First-principles data

Rh(CH2CHCHCH2)Cp adsorbed on Rh(211) precovered with 7.9 O per nm², slab cell with a surface area of 1.78 nm² by optB88-vdW//rev-vdW-DF2 (remark: the same calculation in rev-vdW-DF2 missed its lab check on clean surfaces) => formation energy (against Rh(CH2CHCHCH2)Cp(g)) -2.04 eV, change in adsorption energy from the clean surface (positive if weaker) 1.76 eV